r2SCAN gives Ag substituting for Pd (site 3 of 3) in Y3Pd2Cu (P-3m1) (1 in 12) a density of states within about 0.4 eV of the Fermi level of 0.629 states/eV per atom.
HSE06 predicts that a neutral vacancy on the As sublattice (V$_\text{As}$) (next to 2 As and 1 Pd) in Pd$_2$Ca$_3$As$_4$ (#12) (calculated in a cell of 36 atoms) has a density of states within about 0.4 eV of the Fermi level of 0.257 states/eV per atom.
LDA gives Zr$_2$Hf$_6$CN$_7$ (#47) a density of states within about 0.4 eV of the Fermi level of 0.271 states/eV per atom.
r2SCAN predicts that Al substituting for In (site 2 of 2) in Ni6In2SnSb (P2) (1 in 6) has a density of states within about 0.4 eV of the Fermi level of 0.584 states/eV per atom.
HSE06 predicts that Ga$_2$Zn$_2$LaCa$_2$ (#166) has a density of states within about 0.4 eV of the Fermi level of 0.395 states/eV per atom.
r²SCAN+rVV10 predicts that neutral interstitial H (H$_\text{i}$) in Ga$_3$BNAs$_3$ (#1) (calculated in a cell of 32 atoms) has a density of states within about 0.4 eV of the Fermi level of 0.109 states/eV per atom.
r²SCAN+SOC gives Ge replacing Al (Ge$_\text{Al}$) (site 3 of 3) in Al$_{12}$Sr (#12) (substituted fraction x = 1/24) a density of states within about 0.4 eV of the Fermi level of 0.391 states/eV per atom.
HSE12 gives a neutral Pd-on-In antisite (next to 6 In, 6 Pd and 1 Pt) in PtPd3In4 (R3) (32-atom cell) a density of states within about 0.4 eV of the Fermi level of 0.319 states/eV per atom.
HSE06 predicts that Na replacing Zr (Na$_\text{Zr}$) (site 1 of 2) in InZr$_3$ (#139) (substituted fraction x = 1/27) has a density of states within about 0.4 eV of the Fermi level of 0.731 states/eV per atom.
PBEsol predicts that a neutral Cd-on-Te antisite (Cd$_\text{Te}$) (next to 2 Cd and 4 Mg) in ordered Mg$_{0.5}$Cd$_{0.5}$Te (#12) (calculated in a cell of 48 atoms) has a density of states within about 0.4 eV of the Fermi level of 0.119 states/eV per atom.
HSE06 gives Pb replacing Ca (Pb$_\text{Ca}$) (site 1 of 3) in Y$_3$Ca$_5$S$_8$ (#166) (substituted fraction x = 1/10) a density of states within about 0.4 eV of the Fermi level of 0.239 states/eV per atom.
HSE06 gives a neutral Zn-on-Au antisite in Ba4Rh2AuZn (P-6m2) (32-atom cell) a density of states within about 0.4 eV of the Fermi level of 0.591 states/eV per atom.